At the harmonic transition-state theory on rev-vdW-DF2 level, the reaction Mo(CH2CHCH2)Cp(CO)2* → Mo(CH2CHCH2)(CO)2* + (Cp)* on Mo(110) (remark: this method missed its lab check on barriers; it probably has a faster way to split; DFT didn't follow the whole path) shows a log10 of the forward rate constant in s⁻¹ (200 °C) of -1.1, a log10 of the forward rate constant in s⁻¹ (300 °C) of 1.5, a log10 of the forward rate constant in s⁻¹ (400 °C) of 3.3, a log10 of the backward rate constant in s⁻¹ (300 °C, per site at unit coverages) of -4.2 and a log10 of the reaction probability per collision from the gas (300 °C) of 0.0. At the harmonic transition-state theory on optB88-vdW//rev-vdW-DF2 level, the reaction Al(Me-amd)(CH3)2* → Al(Me-amd)(CH3)* + CH3* on Ru(0001) (Me-amd: N,N'-dimethylacetamidinate) (remark: the same calculation in rev-vdW-DF2 missed its lab check on barriers; a bond is so stretched that an adsorbate may be little more than its pieces) shows a log10 of the forward rate constant in s⁻¹ (200 °C) of 12.4, a log10 of the forward rate constant in s⁻¹ (300 °C) of 12.5 and a log10 of the forward rate constant in s⁻¹ (400 °C) of 12.5.